{"compound": "SnFe2BaO6", "space_group": "P4/mmm, tetragonal", "method": "optB88-vdW", "remark": "doubtful: it includes the strain energy of another functional's geometry", "ΔH_f [eV atom⁻¹]": -1.88}
{"compound": "Hg2SSe", "space_group": "R3m, rhombohedral", "system": "R3m-ordered, unlike-pair fraction 38%", "method": "PET-OMat-S (machine-learned potential)", "ΔH_f [eV atom⁻¹]": -0.15}
{"compound": "Ga2BaB2O7", "space_group": "R32, rhombohedral", "method": "hybrid DFT (HSE06)", "remark": "doubtful", "harmonic mean of the directional hole effective masses [m_e]": 7.676}
{"compound": "C8H8BrNO2", "space_group": "P21", "system": "+4.5% shear strain between [100] and [010]", "method": "HSE06+D3(BJ)", "calculated E_g [eV]": 3.35}
{"compound": "AgYO2", "space_group": "P63/mmc, hexagonal", "method": "DFT-PBEsol", "static dielectric constant": 10.6}
{"compound": "NbVO4", "space_group": "I-4m2, tetragonal", "method": "DFT (LDA)", "remark": "doubtful: it includes the strain energy of another functional's geometry", "ΔE (vs. P-421m phase) [meV/atom]": 62.97}
{"compound": "ScPb2TaO6", "space_group": "P4/mbm", "system": "-1% uniaxial strain along [100]", "method": "hybrid DFT (HSE06)", "cell volume per atom [A^3/atom]": 13.3}
{"compound": "RuCu3Co5", "space_group": "I-4m2", "method": "PET-OMat-S (machine-learned potential)", "remark": "without LO-TO splitting", "highest Γ-point phonon frequency [cm-1]": 275}
{"compound": "Ti2TaAl3", "space_group": "Cmmm", "method": "DFT (r2SCAN)", "cell volume per atom [A^3/atom]": 16.2}
{"compound": "AsS2", "space_group": "C2/m, monoclinic", "method": "HSE06+D3", "cell volume per atom [A^3/atom]": 23.4}
{"compound": "Zn2Hg4S3Te3", "space_group": "P3m1, trigonal", "system": "at 3 GPa", "method": "Stillinger-Weber (force field)", "cell volume per atom [A^3/atom]": 26.1}
{"compound": "ZnNaK2F6", "space_group": "I4/m, tetragonal", "method": "hybrid DFT (HSE06)", "lowest q = 0 optical phonon frequency ν_opt (minus sign if imaginary) [cm-1]": -428.6}
{"compound": "CSi5", "space_group": "R32, rhombohedral", "system": "ε_biax = +1% in the (0001) plane", "method": "hybrid DFT (HSE06)", "cell parameter a [angstrom]": 6.227, "c [angstrom]": 17.56, "density [g cm⁻³]": 2.576, "average distance from each atom to its closest neighbor [angstrom]": 2.038, "smallest first-neighbour distance of carbon [angstrom]": 1.744, "distance from carbon to the furthest atom in its first coordination sphere [angstrom]": 1.744}
{"compound": "zirconium pentatelluride", "space_group": "Cmcm, orthorhombic", "method": "hybrid DFT (HSE06)", "remark": "doubtful: it includes the strain energy of another functional's geometry", "ΔH_f [eV atom⁻¹]": -0.60}
{"compound": "Na2TlAsO4", "space_group": "I-42m", "method": "DSH", "calculated E_g [eV]": 5.72}
{"compound": "Sr2TeI2", "space_group": "R-3m, rhombohedral", "method": "SCAN+rVV10", "cell volume per atom [A^3/atom]": 42.2}
{"compound": "AlPtSr2", "space_group": "R3m, rhombohedral", "system": "ε_biax = -1.2% in the (0001) plane", "method": "hybrid DFT (HSE06)", "cell volume per atom [A^3/atom]": 33.8}
{"compound": "ZrPdCoSi2", "space_group": "F222, orthorhombic", "system": "ordered F222 structure", "method": "DFT-PBEsol", "ΔH_f [eV atom⁻¹]": -0.84}
{"compound": "Fe6O", "space_group": "P-31m, trigonal", "method": "DFT-PBEsol", "remark": "doubtful: the cell is unstable against strain in DFT", "stiffness matrix element C11 [GPa]": 193.9, "stiffness matrix element C12 [GPa]": 192.5, "stiffness matrix element C13 [GPa]": 67.13, "stiffness matrix element C33 [GPa]": 180.2, "stiffness matrix element C44 [GPa]": 1.36}
{"compound": "Nb", "space_group": "Fd-3m", "experimental value": "Nb (Im-3m): longitudinal speed of sound = 5068 m/s (293 K), transverse speed of sound = 2092 m/s (293 K), Debye temperature = 276 K (calorimetric, low-temperature limit)", "method": "SevenNet-l3i5 (machine-learned potential)", "longitudinal wave speed c_L in a polycrystal [km/s]": 5.410, "polycrystalline transverse sound velocity [km/s]": 2.082, "Debye characteristic temperature from elastic data [K]": 263.1}
{"compound": "Hf3Fe4Sn", "space_group": "R-3m", "method": "DFT-PBEsol", "remark": "doubtful: the gap is so narrow that the bands may be crossed or inverted", "calculated minimum direct energy gap [eV]": 0.086}
{"compound": "CoLiCs2F6", "space_group": "P-3m1, trigonal", "method": "AM05", "remark": "doubtful: it includes the strain energy of another functional's geometry", "ΔH_f [eV atom⁻¹]": -2.38}
{"compound": "Ni9ScMg2", "space_group": "R-3m, rhombohedral", "method": "PET-OMat-S (machine-learned potential)", "ΔH_f [eV atom⁻¹]": -0.26}
{"compound": "Cs2Pt4SeS5", "space_group": "Cm", "method": "hybrid DFT (HSE06)", "calculated minimum direct energy gap [eV]": 2.181}